DFT results

Q: What does LDA give for Ag₂BrCl (P3m1, trigonal) (remark: doubtful: it includes the strain energy of another functional's geometry)?
A: The enthalpy of formation is -0.38 eV atom⁻¹.

Q: What does MACE-MPA-0+D3(BJ) (machine-learned potential) give for AlLiNbO₆Sb (Pm, monoclinic)?
A: The enthalpy of formation is -2.42 eV atom⁻¹.

Q: What does PBE+D3(BJ) give for PtS₂Se₂Zr (Pm, monoclinic)?
A: The enthalpy of formation is -0.89 eV atom⁻¹.

Q: What does PW91 give for TaW₅ (Cmmm, orthorhombic)?
A: The enthalpy of formation is -0.04 eV atom⁻¹.

Task: estimate the PBEsol result for ZrTiC2 (P2/m).
Answer: enthalpy of formation -0.06 eV atom⁻¹

Q: What does LDA give for GaInPSb (P3m1, trigonal)?
A: The enthalpy of formation is -0.13 eV atom⁻¹.

Q: What does SevenNet-l3i5 (machine-learned potential) give for CIn₂O (P3m1, trigonal)?
A: The enthalpy of formation is -0.19 eV atom⁻¹.

Task: estimate the r2SCAN+D3(BJ) result for niobium pentafluoride (I4/m, tetragonal).
Answer: enthalpy of formation -3.26 eV atom⁻¹
Measurements on NbF5 (C2/m) find a formation enthalpy of -1810 kJ/mol, or -3.127 eV/atom (298 K).